crystal & space group & system & theory & remark & result \\
\hline
pre-reaction complex of the gas-phase protolysis NiCl2 + PH3 → Ni(PH2)Cl + HCl & - & triplet & ωB97X-D3(BJ) & - & distance between the Ni and Cl atoms whose bond is broken in the reaction 2.13 angstrom; MBO(Ni–Cl) for the bond broken during the reaction 0.97; distance between the H and P atoms whose bond is broken in the reaction 1.41 angstrom; MBO(H–P) for the bond broken during the reaction 0.96; distance between the Ni and P atoms that become bonded in the reaction 2.32 angstrom; Mayer bond order of the Ni–P bond formed in the reaction 0.66 \\
O-vacancy defect close to the HfO2-on-InP(001) interface (InP termination: In) & - & 1.2 Å into the amorphous HfO2 from interface 1, the upper cation-terminated (001) face of InP against HfO2, at a site bonded to 2 Hf + 1 In & TASK & one site in one model; a nearby site is lower; a lower state of another sort isn't counted; a lower structure may be missing; the same calculation in HSE06 missed its lab check & U_eff (q = +1) -0.09 eV \\
amorphous SiC:H dielectric whose H atomic fraction is 42% (represented by Si40C44H60) & - & reaction Si-C + HBr → Si-Br + H-C of one molecule with one Si-C bond, at one 1.88 Å bond picked as typical, with the attacked Si bonded to 3 C and 1 Si, and the leaving C to 2 H and 2 Si at angles of 101°, 113° and 116° to the bond & r²SCAN on r²SCAN+rVV10 geometries & barely checked against measurements; the glass is a bond-switching model; other bonds change too; probably about 0.2 eV too low, to judge by coupled cluster on molecules; a higher saddle may lie on the way & E(TS) − E(free molecule) − E(empty glass) 2.51 eV; barrier to reaction from the molecule's energetically most favourable state beside the bond 0.49 eV \\
In-Ga-Zn oxide (amorphous, 5:1:3 metal atomic ratio) & - & O atom (bonded to 4 In; 3.27 Å from the defect) at interstitial H (charge -1; as H on metal; nearest metals Zn at 1.7 Å, Zn at 1.9 Å, In at 2.3 Å, Ga at 2.4 Å and Zn at 3.1 Å) & HSE06 on r²SCAN geometries & such values missed their lab check; a learned potential made the glass; usually not the lowest form at this charge & ¹⁷O quadrupole coupling constant (C_Q) 2.52 MHz \\
orthorhombic HfO2 (hafnium oxide) & Pca21, no. 29 & Sc_Hf–Si_Hf complex, charge -2, spin 1/2, about C1 symmetry, nucleus: Si with 3 O at 1.68 to 1.70 Å, part of the defect and with the most spin & r²SCAN on HSE06 geometries & the electron may be partly the host's own; the isotropic part lacks core polarization & Si-29 contact hyperfine constant -1676 MHz; b(²⁹Si) (A∥ = a + 2b) -58.6 MHz \\
pre-reactive complex in the gas-phase insertion reaction of TiI4 with GeH2 to give Ti(GeH2I)I3 & - & singlet & ωB97X-D3(BJ) & - & distance between the Ti and I atoms whose bond is broken in the reaction 2.65 angstrom; MBO(Ti–I) for the bond broken during the reaction 0.86; distance between the Ti and Ge atoms that become bonded in the reaction 3.17 angstrom; Mayer bond order of the Ti–Ge bond formed in the reaction 0.30; distance between the Ge and I atoms that become bonded in the reaction 2.68 angstrom; Mayer bond order of the Ge–I bond formed in the reaction 0.64 \\
GeH2(OCH3)2 + CH3OH → GeH(OCH3)3 + H2 (gas-phase protonolysis) & - & - & transition-state theory with Eckart tunneling on PW6B95-D3(BJ)//ωB97X-D3(BJ) & the same calculation in ωB97M-V missed its lab check on rates & log10 k_HPL at 100 °C (k in cm³/molecule/s) -33.7; log10 k_HPL at 200 °C (k in cm³/molecule/s) -29.8; log10 k_HPL at 300 °C (k in cm³/molecule/s) -27.1; log10 k_HPL at 400 °C (k in cm³/molecule/s) -25.2 \\
a-In-Zn-O (cation ratio In:Zn = 1:2) & - & nearest metal to an H on metal at an O vacancy holding two H (charge +2) & r²SCAN ΔSCF & not checked against measurements; a learned potential made the glass; without the cell's charged background, about 0.2 eV higher per unit of positive charge & Zn 2p core-level shift (CLS) averaged over 6 Zn sites and referenced to the mean Zn binding energy in the defect-free film 0.47 eV; lower end of the range of Zn 2p binding-energy shifts ΔE_b at 6 Zn sites (zero at the Zn mean of the film without defects) 0.36 eV; Zn 2p chemical shift with respect to the average Zn 2p binding energy in the defect-free film, highest of 6 sites where that atom is zinc 0.68 eV \\
In-Ga-Zn oxide (amorphous, 1:3:2 metal atomic ratio) & - & In atom (bonded to 5 O; 2.68 Å from the defect) at an O vacancy (charge +2; the missing O was bonded to 1 In, 1 Ga and 2 Zn; nearest metals Ga at 2.0 Å, Zn at 2.1 Å, Zn at 2.5 Å, In at 2.7 Å and Ga at 3.5 Å) & LAK on r²SCAN geometries & such values missed their lab check, which had only other elements; a learned potential made the glass; includes a lasting rearrangement of the glass & quadrupole coupling constant C_Q of ¹¹⁵In -340 MHz \\
surface-hydroxylated anatase TiO2(001) (4.7 OH_t/nm²) & - & N atom (in C4H12NSi; bonded to 2 C and Si) of the adsorbed product of the step O-H* + SiH2(NEt2)2 → O-SiH2(NEt2)* + HNEt2, coverage 0.78 per nm² & r²SCAN+rVV10 & the real surface's full reconstruction is left out; the product may have lower forms & r(N-C) 1.46 angstrom; r(N-Si) 1.69 angstrom; z − z(top heavy atom of the adsorbate-free surface) 2.1 angstrom \\
amorphous-phase TeO2 & - & reaction Te-O + NH3 → Te-NH2 + H-O of one molecule with one Te-O bond, at the bond with the lowest transition state found & PBE0-D3(BJ) on r²SCAN+rVV10 geometries & barely checked against measurements; a learned potential made the glass; probably about 0.2 eV too low, to judge by coupled cluster on molecules & barrier to reaction from the molecule's energetically most favourable state beside the bond 0.53 eV \\
first intermediate of F⁻ attack on the Sc-O bond of the Sc2O3 cluster model ScF2(H2O)-OSc(OH)2(H2O) in aqueous solution & - & 3 further explicit waters, etchant at 1 mol/L, a path on which the metal first binds the new group; at this point: with the bond whole and a new group other than water on the metal & B3LYP-D4/C-PCM & - & r(Sc–O_leaving) 2.132 angstrom \\
rhombohedral barium titanate & R3m, no. 160 & Ag_Ti center & r2SCAN & the spin is unsure & Ag local moment for q = -1 (PAW sphere) 0.73 μB; Ag local moment for q = -2 (PAW sphere) 0.46 μB \\
amorphous-phase Zr2Al2O7 & - & one N2 molecule & r²SCAN+rVV10 & not checked against measurements; a learned potential made the glass; for the intact gas, which may also react with the glass & energy of solution at the energetically preferred site (w.r.t. the free gas, negative means bound, median of 5 model cells) 1.08 eV; incorporation energy with zero-point correction at the most stable site (from the free gas, negative if exothermic, median over 5 cells) 1.16 eV \\
In-Ga-Zn oxide (amorphous, 2:3:1 metal atomic ratio) & - & O atom (bonded to 1 In and 2 Ga at 1.86 to 2.25 Å), defect-free, quenched sample 7 & r2SCAN & such values missed their lab check; a learned potential made the glass; the sign means little, as η is near 1 & ¹⁷O quadrupole coupling constant (C_Q) 4.35 MHz; electric-field-gradient (EFG) asymmetry η 0.98 \\
beta-Si3N4 & P63/m & Sc on Si's site, charge 0, spin 1/2, about Cs symmetry, nucleus: Si with 4 N at 1.66 to 1.77 Å, 3.61 Å from the atom with the most spin, mean of 2 alike & HSE06 & the isotropic part lacks core polarization & Si-29 contact hyperfine constant 3.92 MHz; b(²⁹Si) (A∥ = a + 2b) -0.29 MHz \\
4H-silicon carbide & - & Rh_i center, 4H polytype, charge +1, spin 1, about C3v symmetry, nucleus: Si with 4 C at 1.86 to 1.95 Å and 1 Rh at 2.57 Å, 2.57 Å from the atom with the most spin, mean of 3 alike & HSE06 & the ground state is unsure; the isotropic part lacks core polarization & ²⁹Si principal hyperfine coupling constant (smallest in magnitude) -10.1 MHz; intermediate-magnitude principal value of the ²⁹Si hyperfine tensor -12.0 MHz; largest-magnitude principal value of the ²⁹Si hyperfine tensor -13.0 MHz \\
cubic indium oxide & - & Ir_In center, charge +1, spin 1/2, on the In site with 6 O at a mean 2.18 Å, about Ci symmetry, nucleus: In with 6 O at 2.11 to 2.29 Å, 3.35 Å from the atom with the most spin, mean of 2 alike & PBEsol on HSE06 geometries & the isotropic part lacks core polarization & ¹¹⁵In isotropic hyperfine constant 221 MHz; b(¹¹⁵In) (A∥ = a + 2b) 8.62 MHz \\
alpha-alumina & - & Zr_Al–Zr_Al complex, charge -1, spin 1/2, about Ci symmetry, nucleus: Al with 6 O at 1.85 to 2.00 Å, 2.91 Å from the atom with the most spin, mean of 2 alike & r²SCAN on HSE06 geometries & - & quadrupole coupling constant C_Q(²⁷Al) 2.55 MHz; site spin magnetisation (Voronoi-cell integration) 0.003 electrons \\
bare Si(100) slab with p(2×2) dimer buckling & - & C atom (bonded to 3 F and C; one of 2 alike) of intact adsorbed hexafluoroacetylacetone (enol), coverage 0.85 per nm² & HSE06 ΔSCF on r²SCAN+rVV10 geometries & not checked against measurements; less sure, as electrons probably drifted into a level that the hole pulls down & C 1s core-level shift relative to C bonded to 3 F and C in gas-phase Hhfac, averaged over 2 such atoms -1.76 eV \\
HfO2/Si(001) interface & - & Si atom (bonded to 1 O at 1.77 Å, 2 Si at 2.42 to 2.43 Å and 1 Hf at 3.08 Å; 1.3 Å from the defect's centre; 0.1 Å into the Si from the interface) at an O vacancy (charge 0; 1.0 Å into the amorphous HfO2 from the interface) in a stack & PBEsol ΔSCF on HSE06 geometries & atoms' shifts narrowly missed their lab check; one small model of the interface; the frozen core made Si's shifts 12% too large in test molecules & Si 2p binding energy minus its mean over interior atoms of the silicon without the defect 0.76 eV; initial-state contribution to the Si 2p core-level shift relative to the mean line position inside the defect-free Si 0.60 eV; final-state component of the Si 2p CLS (vs. defect-free Si interior average) 0.16 eV \\
(OH + H)/Ge(100)-(2×1) (one pair per dimer, all OH on one side of the row) & - & C atom (in C4H13N2Si; bonded to 3 H and N; one of 4 alike) of the adsorbed product of the step O-H* + SiH(NMe2)3 → O-SiH(NMe2)2* + HNMe2, coverage 0.78 per nm² & PBEsol ΔSCF on r²SCAN+rVV10 geometries & not checked against measurements; the product may have lower forms & E_B(C 1s) − E_B(C 1s, C bonded to 3 H and N in gas-phase SiH(NMe2)3) -0.57 eV \\
alpha-quartz SiO2 & P3221 & S on O's site next to a vacancy of Si, charge +1, spin 1/2, about C1 symmetry, nucleus: O with 1 S at 1.59 Å and 1 Si at 1.66 Å, 1.59 Å from the atom with the most spin & HSE06 & this charge is never the stable one & ¹⁷O A-tensor eigenvalue of smallest magnitude 8.51 MHz; ¹⁷O HFC principal value A_ii (second largest in magnitude) 9.14 MHz; largest-magnitude principal value of the ¹⁷O hyperfine tensor -24.0 MHz; core-polarization contribution to the ¹⁷O isotropic hyperfine coupling constant 7.58 MHz \\
cubic Y2O3 & Ia-3 & Sb on Y's site, charge -3, spin 1/2, on the Y site with 6 O at a mean 2.28 Å, about C2 symmetry, nucleus: Sb with 2 O at 2.15 to 2.16 Å, part of the defect and with the most spin & PBEsol on HSE06 geometries & this charge is never the stable one; the sign means little, as η is near 1 & ¹²¹Sb quadrupolar coupling constant C_Q 762 MHz \\